Simulation summary

Ga-Zn-O in the amorphous phase (Ga:Zn at. ratio 1:5), O atom (neighbours Ga at 1.81 Å (which has 4 O), Zn at 1.90 Å (4 O), Zn at 1.92 Å (4 O)), non-defective cell, melt-quench realization 6, spectrum broadened by 1 eV, photon energies calibrated using the experimental ZnO peak by r2SCAN with half a core hole (remark: not checked against measurements; a learned potential made the glass) → oxygen K-edge photoabsorption cross section at peak 1 of 2 1.39 Mb, absolute height of the 2nd of 2 peaks in the oxygen K-edge absorption spectrum 0.50 Mb
Ga-Zn-O in the amorphous phase (Ga:Zn at. ratio 5:1), O atom (neighbours Ga at 1.82 Å (which has 4 O), Ga at 1.85 Å (4 O), Zn at 2.08 Å (4 O)), non-defective cell, melt-quench realization 7, spectrum broadened by 1 eV, photon energies calibrated using the experimental ZnO peak by LAK with a full core hole on r2SCAN geometries (remark: not checked against measurements; a learned potential made the glass) → oxygen K-edge photoabsorption cross section at peak 1 of 2 1.36 Mb, absolute height of the 2nd of 2 peaks in the oxygen K-edge absorption spectrum 0.34 Mb
amorphous InGaZnO4 of low density (4.75 g/cm³), O atom (neighbours In at 2.00 Å (which has 5 O), In at 2.07 Å (6 O), In at 2.09 Å (5 O)), defect-free, quenched sample 5, 1 eV broadening, energy scale calibrated to ZnO's measured peak by r2SCAN with half a core hole (remark: not checked against measurements; a learned potential made the glass) → oxygen K-edge photoabsorption cross section at peak 1 of 3 0.97 Mb, absolute height of the 2nd of 3 peaks in the oxygen K-edge absorption spectrum 0.80 Mb, peak absorption cross section σ_peak at the oxygen K edge (3rd peak out of 3) 0.84 Mb
In-Ga-O in the amorphous phase (In:Ga at. ratio 1:5), O atom (neighbours Ga at 1.82 Å (which has 4 O), Ga at 1.97 Å (5 O), In at 2.19 Å (5 O)), non-defective cell, melt-quench realization 4, spectrum broadened by 1 eV, photon energies calibrated using the experimental ZnO peak by r2SCAN with a full core hole (remark: not checked against measurements; a learned potential made the glass) → oxygen K-edge photoabsorption cross section at peak 1 of 4 0.86 Mb, absolute height of the 2nd of 4 peaks in the oxygen K-edge absorption spectrum 1.10 Mb, peak absorption cross section σ_peak at the oxygen K edge (3rd peak out of 4) 0.73 Mb, oxygen K-edge X-ray absorption cross section at peak 4 of 4 0.38 Mb